Calculated properties

ordered Zn0.25Cd0.75O [No. 215] was studied in PBE, where its formation energy from the elements equals -1.1 eV/atom.

Within MACE-MPA-0 (machine-learned potential), ordered Sn0.5Si0.375Ge0.125O2 [No. 71] is found to have a formation energy from the elements of -2.1 eV/atom.

O7Sb2Sn2 [No. 227] was studied in revPBE+D3(BJ) (remark: doubtful: it includes the strain energy of another functional's geometry), where its formation energy from the elements equals -1.4 eV/atom.

Within r2SCAN, Al2GeO7Si [No. 8] is found to have a formation energy from the elements of -2.8 eV/atom.

Within r2SCAN+rVV10, WReS2Te2 [Pm] (remark: doubtful: it includes the strain energy of another functional's geometry) is found to have a formation energy from the elements of -0.3 eV/atom.

Within PBEsol, α-cristobalite silicon dioxide [No. 96] is found to have a formation energy from the elements of -2.9 eV/atom. In the lab, it shows a formation enthalpy of -907.6 kJ/mol (low-cristobalite, 298 K).

Within PET-MAD-S 1.6 (machine-learned potential), Al6As5In2N3 [No. 6] is found to have a formation energy from the elements of -0.5 eV/atom.

Within r2SCAN, TiGeSi [Fdd2] is found to have a formation energy from the elements of -0.4 eV/atom.

Within PET-OMat-S (machine-learned potential), VPtNi [Imm2] is found to have a formation energy from the elements of -0.4 eV/atom.

Within AM05, BiGe4InSb2Te10 [No. 6] (remark: doubtful: it includes the strain energy of another functional's geometry) is found to have a formation energy from the elements of -0.1 eV/atom.

C2N3Nb2Ti3 [No. 44] was studied in PET-OMat-S (machine-learned potential), where its formation energy from the elements equals -1.2 eV/atom.

ScGa3O6 [R3] was studied in MACE-MPA-0 (machine-learned potential), where its formation energy from the elements equals -2.3 eV/atom.